Formula & Space group & Case & lab value & Functional & Remark & Result \\
\hline
Be$_{4}$CdTe$_{5}$ & I$\bar{4}$m2, #119 & - & - & PBEsol0 & - & calculated band-gap energy 3.1 eV \\
CoPt$_{7}$ & Fm$\bar{3}$m, #225 & - & - & HSE06 & doubtful & lowest q = 0 optical phonon frequency ν$_{opt}$ (minus sign if imaginary) 80.63 cm-1 \\
MnPtNi2N & P4/mmm & spins parallel & - & r2SCAN & - & calculated band-gap energy 0.0 eV \\
TeO$_{3}$ (tellurium trioxide) & Ama2, #40 & - & TeO3 (R-3c): density 5.08 g/cm³ (288 to 298 K) & HSE06+D3 & - & ρ 4.495 g/cm³; average nearest-neighbor distance ⟨d$_{NN}$⟩ 1.796 Å; lattice constant a 5.628 Å; b-axis lattice constant 8.695 Å; cell length c 5.303 Å; average nearest-neighbor distance at the 2-coordinate Te site 1.760 Å \\
F$_{6}$HgMgNa$_{2}$ & R3, #146 & ordering with R3 symmetry, 50% of pairs unlike & - & HSE06 & - & formation energy -2.7 eV atom⁻¹ \\
K7Ag5Sb4O16 & P2 & - & - & PBEsol & - & formation energy -1.2 eV atom⁻¹ \\
AlNbO$_{7}$Sc$_{2}$ & C2/m, #12 & ordering with C2/m symmetry, 100% of pairs unlike & - & HSE06 & - & optical transition energy (median) 9.777 eV \\
SeTe & C2/m, #12 & biaxially strained by +1% in the (001) plane & unstrained Se0.5Te0.5 (alloy, P3121): optical gap 0.75 eV (approximate, nominal composition, optical absorption) & rev-vdW-DF2 & - & calculated band-gap energy 0.0 eV \\
Zr2Ti3Ge4 & P21/c & +0.8% biaxial strain in the (001) plane & - & PET-OMat-S (machine-learned potential) & - & elastic strain energy 1.873 meV/atom; average in-plane stress (σ$_{xx}$ + σ$_{yy}$)/2 (tensile > 0) 2.149 GPa \\
Al$_{2}$S$_{4}$Te & C2/m, #12 & - & - & PBEsol+D3(BJ) & - & reciprocal of the direction-averaged inverse hole effective mass 0.907 m₀ \\
GdHS & P4/nmm, #129 & P = 6 GPa & - & HSE06 & - & largest local spin magnetic moment μ$_{spin}$ 6.866 Bohr magnetons \\
Pt2NiAl3 & Ibam & - & - & HSE06 & - & calculated band-gap energy 0.0 eV \\
monoclinic Cr$_{3}$Te$_{4}$ & - & - & - & PBEsol+DMFT & - & largest long-lived d-shell local moment in the paramagnetic state 3.581 Bohr magnetons; highest instantaneous on-site magnetic moment of the d electrons 3.780 Bohr magnetons \\
Pd4AuCuSn4 & Pm & - & - & WC & - & density of states within about 0.2 eV of the Fermi energy 0.359 states/eV per atom \\
CdGeAs$_{2}$ (cadmium germanium arsenide) & P$\bar{4}$m2, #115 & - & - & MN12-SX & - & density of states within about 0.2 eV of the Fermi energy 0.071 states/eV per atom \\
As$_{2}$FeNiZr$_{4}$ & Pm, #6 & - & - & r2SCAN & - & density of states within about 0.2 eV of the Fermi energy 0.712 states/eV per atom \\
Al$_{3}$Nb$_{2}$Ru & P6$_{3}$/mmc, #194 & - & - & PET-OMat-S (machine-learned potential) & - & formation energy -0.5 eV atom⁻¹ \\
AuCuPd$_{6}$ & P4/mmm, #123 & - & - & MACE-MPA-0 (machine-learned potential) & - & C44 73.56 GPa; Poisson's ratio from the Hill-averaged bulk and shear moduli 0.355; polycrystalline longitudinal sound velocity 4.208 km/s; transverse acoustic velocity v$_{T}$ in polycrystalline form 1.997 km/s; Debye temperature derived from elastic moduli 269.1 K \\
Pb4CdS2Te3 & Cm & at 4 GPa & - & r2SCAN & - & reciprocal of the direction-averaged inverse hole effective mass 0.186 m₀ \\
In4SnSe8 & R3m & - & - & PBEsol & - & volume 27 Å^3/atom \\
C$_{3}$H$_{9}$ISn & P2$_{1}$/m, #11 & - & - & DD-r²SCANH & - & calculated lowest direct bandgap 6.803 eV \\
C5FeO5 & C2/c & -2% biaxial strain in the (001) plane & - & r²SCAN+rVV10 & - & calculated band-gap energy 3.8 eV \\
Al$_{2}$SSe$_{2}$ & I4$_{1}$md, #109 & P = 2 GPa & - & PBEsol & - & reciprocal of the direction-averaged inverse hole effective mass 0.431 m₀ \\
Ni$_{4}$Pt$_{4}$Ta & I4/mmm, #139 & - & - & EAM (force field) & - & bulk elastic modulus 214 GPa \\